Simulation summary

TiVO4 (space group #20) | r²SCAN+U with the gap of HSE06, with independent particles | extinction coefficient κ of the film at a wavelength of 365 nm 0.25 | film RI at 365 nm 2.66
Ag2CdGeTe2Se2 (space group #5) | Boltzmann equation in r²SCAN | wave-like tunneling fraction of the lattice thermal conductivity at 300 K calculated with r2SCAN 16.83 % | ratio of maximum to minimum directional lattice thermal conductivity at 300 K from the Boltzmann transport equation with the r2SCAN functional 1.22 | lattice thermal conductivity along the least conductive direction at 300 K (BTE, r2SCAN) 0.56 W m⁻¹ K⁻¹ | mean relative phonon linewidth at 300 K (r2SCAN) 7.4 % | isotropic average of the lattice thermal conductivity tensor at 300 K (Boltzmann transport, r2SCAN meta-GGA) 0.64 W m⁻¹ K⁻¹
CsSm2CuSe4 (space group #63) | HSE06 (remark: with a line 93% as strong at 180 cm⁻¹) | HSE06 Raman shift of the most intense line 160 cm^-1
Bi2GeO5 (space group #36) | r2SCAN | E_f -1.52 eV per atom
Zn3WN4 (space group #31) | G0W0@r²SCAN, with spin-orbit coupling where it matters, averaged at 300 K, over all directions | average hole effective mass (G0W0) 1.40 m_0
Ni2Se3 (space group #163) | Meep, on r²SCAN | wire grid polarizer contrast ratio at 365 nm 18.5 dB | wire grid polarizer transmission (365 nm) 63 %
Heusler Fe2TiSn, (111) slab | r2SCAN | surface formation energy 1.94 J m-2
BaCu2Se2 (space group #139) | ensemble Monte Carlo (on r²SCAN's valleys corrected by HSE06) (remark: still rising where the simulation ends) | electron peak velocity v_peak 0.87 10⁷ cm/s